Simulation summary

CrNi2Ag intermetallic (space group P4/mmm) | r²SCAN | softest optical mode frequency at q = 0 (negative if unstable): 100.5 cm^-1
Li2BeSiTe4 (space group I-4) | PET-OMat-S (machine-learned potential) | softest optical mode frequency at q = 0 (negative if unstable): 51.03 cm^-1 | isotropic average of the lattice thermal conductivity tensor at 300 K: 4.902 W/(m K) | lattice thermal conductivity perpendicular to the c axis at 300 K: 4.590 W/(m K) | c-axis lattice thermal conductivity at 300 K: 5.524 W/(m K) | isotropic average of the lattice thermal conductivity tensor at 300 K in the absence of isotopic disorder: 5.038 W/(m K)
Pt2SnSSe5 (space group P3m1) | rVV10 (remark: without LO-TO splitting) | top zone-centre optical mode: 283 cm^-1
CdPb4STe4 (space group R-3m), -0.8% (0001) biaxial strain | HSE06 | V/N: 31 Å³ per atom